Computed values

We ran r²SCAN on VCrAs2 (Pmc21) and found that its shear modulus μ is 77 GPa and its Young's modulus is 181 GPa. When InCu$_{2}$Y$_{2}$ (P4/mbm) is calculated with r²SCAN, the shear modulus μ is 33 GPa and the Young's modulus is 87 GPa. When Rh$_{2}$Ca$_{5}$ (C2/c) is calculated with r²SCAN, the shear modulus μ is 18 GPa and the Young's modulus is 47 GPa. We ran r²SCAN on Sc$_{4}$CaO$_{6}$ (Cmcm) and found that its shear modulus μ is 83 GPa and its Young's modulus is 213 GPa. When SnHf$_{2}$C MAX phase (P6$_{3}$/mmc) is calculated with r²SCAN, the shear modulus μ is 94 GPa and the Young's modulus is 232 GPa. Measurements on SnHf2C (P63/mmc) find a Young's modulus of 237 GPa (211 MAX phase). When BeZn$_{2}$O$_{3}$ (Imm2) is calculated with r²SCAN+rVV10, the shear modulus μ is 64 GPa and the Young's modulus is 172 GPa. When SrDy2O4 (Fd-3m) is calculated with r²SCAN, the shear modulus μ is 41 GPa and the Young's modulus is 111 GPa. We ran r²SCAN on ordered In$_{0.75}$Al$_{0.25}$P (I-42m) and found that its shear modulus μ is 38 GPa and its Young's modulus is 97 GPa. When Cd4ZnSe5 (I-4) is calculated with r²SCAN+rVV10, the shear modulus μ is 17 GPa and the Young's modulus is 46 GPa. We ran r²SCAN on B-phase VO$_{2}$ and found that its shear modulus μ is 65 GPa and its Young's modulus is 174 GPa. When Sr2Mn(CO3)F5 (P21/c) is calculated with r²SCAN+U, the shear modulus μ is 24 GPa and the Young's modulus is 63 GPa. When RuZr$_{3}$O (Cmcm) is calculated with r²SCAN, the shear modulus μ is 74 GPa and the Young's modulus is 193 GPa. When MgCu$_{2}$SiSe$_{2}$S$_{2}$ (Pmn2$_{1}$) is calculated with r²SCAN+rVV10, the shear modulus μ is 27 GPa and the Young's modulus is 73 GPa. We ran r²SCAN on Ga$_{2}$SiSe (I-42d) and found that its shear modulus μ is 38 GPa and its Young's modulus is 95 GPa. We ran r²SCAN+rVV10 on Al$_{12}$SrO$_{19}$ (P6$_{3}$/mmc) and found that its shear modulus μ is 134 GPa and its Young's modulus is 335 GPa. When IrP$_{2}$ (P2$_{1}$/c) is calculated with r²SCAN+U+rVV10, the shear modulus μ is 145 GPa and the Young's modulus is 356 GPa. When Hg$_{2}$CuTe$_{3}$ (Imm2) is calculated with r²SCAN+rVV10, the shear modulus μ is 12 GPa and the Young's modulus is 34 GPa. We ran r²SCAN on Y5Ni2Sb (I4/mcm) and found that its shear modulus μ is 25 GPa and its Young's modulus is 66 GPa. We ran r²SCAN on ordered ZnTe$_{0.8}$S$_{0.2}$ (I-4) and found that its shear modulus μ is 27 GPa and its Young's modulus is 70 GPa. We ran r²SCAN+rVV10 on foordite (Nb$_{2}$SnO$_{6}$) and found that its shear modulus μ is 61 GPa and its Young's modulus is 156 GPa. We ran r²SCAN on Gd2MoO6 (C2/c) and found that its shear modulus μ is 55 GPa and its Young's modulus is 142 GPa. When α-V$_{2}$Zn$_{2}$O$_{7}$ (C2/c) is calculated with r²SCAN+rVV10, the shear modulus μ is 32 GPa and the Young's modulus is 81 GPa. When BiOS (Cmce) is calculated with r²SCAN+rVV10, the shear modulus μ is 38 GPa and the Young's modulus is 101 GPa. We ran r²SCAN on Au2Al2Sn (P63/mmc) and found that its shear modulus μ is 36 GPa and its Young's modulus is 98 GPa. When MgIn2S4 (Fd-3m) is calculated with r²SCAN+rVV10, the shear modulus μ is 27 GPa and the Young's modulus is 73 GPa. When MgBaF$_{4}$ (Cmc2$_{1}$) is calculated with r²SCAN, the shear modulus μ is 34 GPa and the Young's modulus is 86 GPa. In the lab, it shows a shear modulus of 33.18 GPa (orthorhombic, 293 K, Hill average of measured single-crystal constants, ultrasonic pulse). We ran r²SCAN on Ba3Sb2O (Pbam) and found that its shear modulus μ is 20 GPa and its Young's modulus is 51 GPa. We ran PBEsol on Au$_{4}$Pd$_{7}$Mg (P-1) and found that its shear modulus μ is 54 GPa and its Young's modulus is 147 GPa. We ran r²SCAN+rVV10 on SrPd6Sn4 (P-6m2) and found that its shear modulus μ is 25 GPa and its Young's modulus is 71 GPa. When Ir$_{2}$Fe (Immm) is calculated with r²SCAN, the shear modulus μ is 140 GPa and the Young's modulus is 360 GPa. When NaYSe$_{2}$O$_{6}$ (Pna2$_{1}$) is calculated with r²SCAN+rVV10, the shear modulus μ is 24 GPa and the Young's modulus is 61 GPa. We ran r²SCAN on TcRu3 (P63/mmc) and found that its shear modulus μ is 207 GPa and its Young's modulus is 516 GPa.